Simulation summary

At the DFT-LDA level, Ba-doped polar orthorhombic Hf$_{0.5}$Zr$_{0.5}$O$_{2}$ (Pca2₁) with Ba on 3.12% of cation sites and charge-compensating vacancies on 1.56% of O sites ((111) film at +3% biaxial strain, one quasi-random Zr16Hf15BaO63 cell, single domain, axis 1 the long one and 3 along the polarization as counted from fluorite) (remark: not checked against measurements; functionals disagree widely) shows a piezoelectric stress coefficient e$_{33}$ of -1.54 C/m2.
At the r²SCAN ΔSCF level, a Zn atom (neighbours O at 1.88, 1.95, 2.01 and 2.28 Å; nearest metal Ga at 2.87 Å; 2.53 Å from the defect) at an O vacancy (charge +2; the missing O was bonded to 2 In, 1 Ga and 1 Zn; nearest metals Zn at 2.5 Å, In at 2.8 Å, Ga at 2.8 Å, In at 3.3 Å and In at 3.5 Å) in amorphous phase of In-Ga-Zn-O with 3:2:1 cation stoichiometry (remark: not checked against measurements; a learned potential made the glass; includes a lasting rearrangement of the glass; without the cell's charged background, about 0.2 eV higher per unit of positive charge) shows a Zn 2p XPS binding energy shift vs. the mean over Zn atoms in the defect-free film of 0.82 eV.
According to HSE06 + Boltzmann transport with a constant mean free path, Heusler LaAg$_{2}$In (r2SCAN structure) (remark: the same calculation in r2SCAN missed its lab check; the lattice has imaginary phonons at 295 K in one or more functionals) has a 295 K Hall concentration (unsigned, from the mean Hall coefficient) of 1.52 ×10²² cm⁻³ and a Hall mobility per nm of mean free path at 295 K of 2.05 cm²/(V s).
At the PBEsol ΔSCF on r²SCAN+rVV10 geometries level, a C atom (bonded to H and 2 C, and to 3 Mo of the surface; one of 2 alike) of intact adsorbed RuCp2 on bare Mo(110) (coverage 0.89 per nm²) (remark: not checked against measurements; partly dissociated, with a bond stretched by over 18%) shows a C 1s XPS chemical shift vs. C bonded to H, 2 C and Ru in RuCp2 vapor with the work function of the adsorbate-free surface added of -0.73 eV.
At the harmonic transition-state theory on optB88-vdW//rev-vdW-DF2 level, the reaction MoO(OH)Br2* → MoO2Br2* + H* on Mo/N-terminated β-Mo2N(001) (remark: the same calculation in rev-vdW-DF2 missed its lab check on barriers) shows a lg(k$_{fwd}$/s⁻¹) at 200 °C of 3.8, a lg(k$_{fwd}$/s⁻¹) at 300 °C of 5.4, a lg(k$_{fwd}$/s⁻¹) at 400 °C of 6.5 and a log10 of the reverse reaction rate per site in s⁻¹ at unit coverages and 300 °C of -2.4.
At the PBE0-D3(BJ)//ωB97X-D3(BJ) level, gaseous NbH3 (name: niobium trihydride) (remark: the singlet is spin-contaminated, so the true gap is probably about twice this; a structure keeps a stray imaginary mode) shows a singlet–triplet splitting ΔE$_{ST}$ (singlet minus triplet, no ZPE) of 0.31 eV.
At the r²SCAN on HSE06 geometries level, Mg on Zn's site next to Zn on Ga's site in InGaZnO4 (P2/m) (Ga and Zn ordered in rows, charge 0, spin 1/2, about C1 symmetry, nucleus: Ga with 5 O at 1.88 to 2.00 Å, 1.94 Å from the atom with the most spin) (remark: the isotropic part lacks core polarization; in a test radical the isotropic part was over 25% off the all-electron value) shows a Fermi contact term for ⁶⁹Ga of -55.4 MHz and a b(⁶⁹Ga) (axial hf term, A∥ = a + 2b) of 0.78 MHz.
According to PBE0-D3(BJ)//ωB97X-D3(BJ), the gas-phase dissociative ionization e⁻ + PhNMe2 → Ph + NMe2⁺ + 2 e⁻ (parent molecule: N,N-dimethylaniline) (remark: a ground state's spin is unsure; the ion is taken intact, though it has a lower isomer) has a thermodynamic energy threshold E$_{thr}$ at 0 K of 12.59 eV.
At the r²SCAN+rVV10 level, the reaction Ru(tmm)(CO)3 → C7H5O3Ru* + H* (by C-H scission; Ru(tmm)(CO)3 = tricarbonyl(trimethylenemethane)ruthenium) at a full inhibitor layer of acetylacetone (enol) (bound by Hacac → C5H7O2* + ½ H2; 2.7 per nm²) on clean (0001) surface of cobalt (1.47 nm² cell) (remark: an unconfirmed saddle; the inhibitors move aside, over an unknown barrier) shows a Bader charge of the reacting C atom at the transition state of -0.45 e and a Bader charge of the reacting H atom at the transition state of -0.11 e.
According to ωB97M-V//ωB97X-D3(BJ), the gas-phase dissociative electron attachment e⁻ + RhMe2 → RhMe + CH3⁻ (remark: not checked against measurements; a ground state's spin is unsure) has a thermodynamic energy threshold E$_{thr}$ at 0 K of 2.27 eV.
At the r²SCAN + Landauer transport level, Co at the [1$\bar{1}$0]-tilt Σ11 (113) symmetric grain boundary in fcc Ir (substituting for Ir, 8.16 solute atoms per nm²) (remark: this method missed its lab check on pure metals' clean boundaries; what a magnetic solute adds depends strongly on the functional; may not be converged) shows a RA_doped − RA_clean of 0.213 fΩ m², an area-specific resistance of 0.497 fΩ m², a mean electron reflectivity of 50.3 % and a Landauer conductance per unit area of 1.012 ×10¹⁵ S/m².
At the optB88-vdW//rev-vdW-DF2 level, CH$_{3}$CH$_{2}$NHCH$_{3}$* on the Ni-terminated δ-Ni$_{2}$Si(100) surface (axes b < a < c) (remark: the same calculation in rev-vdW-DF2 missed its lab check) shows an adsorbate binding energy (negative = attractive) of -1.60 eV and an energy of formation from CH$_{4}$(g), NH$_{3}$(g) and H$_{2}$(g) of 0.83 eV.
At the r²SCAN with HSE06 band edges level, a substitutional S impurity at the O site (SO) in tungstic oxide (WO$_{3}$) (P2$_{1}$/c) (on the 4e site with 2 W neighbours at a mean 1.97 Å) (remark: a lower state may be missing; an unsure finite-size correction; the host's gap is unsure) shows an ε(4+/6+) − E$_{v}$ of 2.13 eV and an E$_{c}$ − ε(4+/6+) of 0.97 eV.
At the r²SCAN with semicore states level, an O atom (bonded to 1 In, 1 Ga and 1 Zn at 1.86 to 2.10 Å) in amorphous In-Ga-Zn oxide (In:Ga:Zn = 2:1:2) (defect-free, quenched sample 2) (remark: such values missed their lab check; a learned potential made the glass) shows a nuclear quadrupole coupling constant C_Q of ¹⁷O of 4.30 MHz.
According to r²SCAN, an O atom (bonded to 2 Ga and 1 Zn at 1.81 to 1.88 Å) in amorphous phase of In-Ga-Zn-O with 1:4:1 cation stoichiometry (defect-free, quenched sample 1) (remark: such values missed their lab check; a learned potential made the glass) has a nuclear quadrupole coupling constant C_Q of ¹⁷O of 4.84 MHz and an asymmetry parameter η of the electric field gradient tensor of 0.59.
At the DD-PBE0 level, F on O's site in amorphous In-Ga oxide (In:Ga = 2:1) (at an O site originally bonded to Ga at 1.92 Å, Ga at 1.94 Å, In at 2.06 Å) (remark: a learned potential made the glass; not checked against measurements; one site in one model; includes a lasting rearrangement of the glass) shows an E$_{c}$ − ε(-/+) of -0.93 eV.